Task: estimate the DFT-r2SCAN result for Ag2SiS3 in P21/c (species: Ag2S S, start: crystal).
Answer: energy to give off solid Ag2S 0.16 eV per formula unit of Ag₂S, first-step weight loss due to Ag2S release 72.9 %, energy change ΔE on losing sulfur as a solid 0.53 eV per S atom and first-step mass loss due to S release 9.4 %